DFT results

Compound; Space group; Method; Result
Pt6RhRu; P4/mmm; r2SCAN meta-GGA; resistivity–mean free path product along the worst axis 8.75 ×10⁻¹⁶ Ω m²
FeMn5; C2/m; r2SCAN meta-GGA; resistivity–mean free path product along the worst axis 20.6 ×10⁻¹⁶ Ω m²
Co2CuHf4Ir; R-3m; r2SCAN meta-GGA; "resistivity–mean free path product along the worst axis 24.7 ×10⁻¹⁶ Ω m²; degree of spin polarization of the current 67 %"
Ba2O6RbTe; P21/c; r2SCAN meta-GGA; "resistivity–mean free path product along the worst axis 294 ×10⁻¹⁶ Ω m²; degree of spin polarization of the current -100 %"
GaPt2Sr; R-3m; r2SCAN meta-GGA; resistivity–mean free path product along the worst axis 28.3 ×10⁻¹⁶ Ω m²
Zr3Pd2Zn; P4/mmm; r2SCAN meta-GGA; resistivity–mean free path product along the worst axis 14.0 ×10⁻¹⁶ Ω m²
AuLa2Zn16; R3m; r2SCAN meta-GGA; resistivity–mean free path product along the worst axis 25.8 ×10⁻¹⁶ Ω m²
Mg6Ga5Bi; Cmmm; r2SCAN meta-GGA; resistivity–mean free path product along the worst axis 11.3 ×10⁻¹⁶ Ω m²
Cu2Ge4HfTa; P4mm; r2SCAN meta-GGA; resistivity–mean free path product along the worst axis 82.0 ×10⁻¹⁶ Ω m²
Ni3PSi; Pmc21; r2SCAN meta-GGA; resistivity–mean free path product along the worst axis 24.1 ×10⁻¹⁶ Ω m²
ScTiAg; Cmcm; r2SCAN meta-GGA; resistivity–mean free path product along the worst axis 31.0 ×10⁻¹⁶ Ω m²
Nb13Au3; Pmmm; r2SCAN meta-GGA; resistivity–mean free path product along the worst axis 22.1 ×10⁻¹⁶ Ω m²
IrScSi3; I4mm; r2SCAN meta-GGA; resistivity–mean free path product along the worst axis 20.4 ×10⁻¹⁶ Ω m²
Rh2Y2Zr; Immm; r2SCAN meta-GGA; resistivity–mean free path product along the worst axis 28.7 ×10⁻¹⁶ Ω m²
Ti3Ni2Pd2As4; Pm; r2SCAN meta-GGA; resistivity–mean free path product along the worst axis 169 ×10⁻¹⁶ Ω m²
In2Ir3Mg; P4/mmm; r2SCAN meta-GGA; resistivity–mean free path product along the worst axis 20.4 ×10⁻¹⁶ Ω m²